{"compound": "underdense amorphous InGaZnO4 of density 5.24 g/cm³", "system": "In atom (bonded to 4 O and 1 H; to 6 O without the defect; 1.93 Å from the defect) at an O vacancy holding two H (charge 0; as two H on metals; the missing O was bonded to 2 In and 2 Zn; nearest metals Zn at 2.1 Å, In at 2.2 Å, Zn at 2.6 Å, In at 3.2 Å and Ga at 3.4 Å)", "method": "r2SCAN meta-GGA", "remark": "such values missed their lab check, which had only other elements; a learned potential made the glass; includes a lasting rearrangement of the glass; the sign means little, as η is near 1", "C_Q (e²qQ/h) of ¹¹⁵In [MHz]": -194, "asymmetry parameter η of the electric field gradient tensor": 0.90}